First-principles data

AlCu2InS3Te (space group P1) was studied in HSE06 with spin-orbit coupling where it matters, averaged at 300 K, over all directions, where its average hole effective mass (HSE06) equals 0.83 m_0.
Within HSE06 with spin-orbit coupling where it matters, averaged at 300 K, over all directions, Cu2Ga2STe3 (space group C2) is found to have an average hole effective mass (HSE06) of 0.52 m_0.
AgIrS2 (space group P21/m) was studied in HSE06 with spin-orbit coupling where it matters, averaged at 300 K, over all directions, where its average hole effective mass (HSE06) equals 0.92 m_0.
ZnAs2 (space group P21/c) was studied in HSE06 with spin-orbit coupling where it matters, averaged at 300 K, over all directions, where its average hole effective mass (HSE06) equals 0.34 m_0. Experiment gives it a hole mass of 2.45 m_e (monoclinic).
CdBeS2 (space group Pna21) was studied in HSE06 with spin-orbit coupling where it matters, averaged at 300 K, over all directions, where its average hole effective mass (HSE06) equals 1.02 m_0.
HgMg2Se4Zn (space group I-42m) was studied in HSE06 with spin-orbit coupling where it matters, averaged at 300 K, over all directions, where its average hole effective mass (HSE06) equals 0.93 m_0.
Within HSE06 with spin-orbit coupling where it matters, averaged at 300 K, over all directions, zincblende InP (space group F-43m) is found to have an average hole effective mass (HSE06) of 0.54 m_0. In the lab, it shows a hole mass of 0.6 m_e (298 K, density-of-states).
Within HSE06 with spin-orbit coupling where it matters, averaged at 300 K, over all directions, Be2CaN2 (space group I4/mcm) is found to have an average hole effective mass (HSE06) of 2.29 m_0.
Within HSE06 with spin-orbit coupling where it matters, averaged at 300 K, over all directions, GaAlAsP (space group R3m) is found to have an average hole effective mass (HSE06) of 0.51 m_0.
HgZn2S3 (space group Cc) was studied in HSE06 with spin-orbit coupling where it matters, averaged at 300 K, over all directions, where its average hole effective mass (HSE06) equals 0.84 m_0.
Within HSE06 with spin-orbit coupling where it matters, averaged at 300 K, over all directions, AgDyTe2 (space group P-421m) (remark: without spin-orbit coupling) is found to have an average hole effective mass (HSE06) of 0.44 m_0.
ordered Cd0.75Zn0.25Se (space group P-43m) was studied in HSE06 with spin-orbit coupling where it matters, averaged at 300 K, over all directions, where its average hole effective mass (HSE06) equals 0.76 m_0.
trechmannite (AgAsS2) was studied in HSE06 with spin-orbit coupling where it matters, averaged at 300 K, over all directions, where its average hole effective mass (HSE06) equals 1.93 m_0.
CuAu-ordered InGaP2 (space group P-4m2) was studied in HSE06 with spin-orbit coupling where it matters, averaged at 300 K, over all directions, where its average hole effective mass (HSE06) equals 0.47 m_0.
Within HSE06 with spin-orbit coupling where it matters, averaged at 300 K, over all directions, Hg2CdZnS4 (space group I-42m) is found to have an average hole effective mass (HSE06) of 0.76 m_0.
Within HSE06 with spin-orbit coupling where it matters, averaged at 300 K, over all directions, HfN4Zr2 (space group Pnma) (carriers: holes) is found to have an average hole effective mass (HSE06) of 0.79 m_0.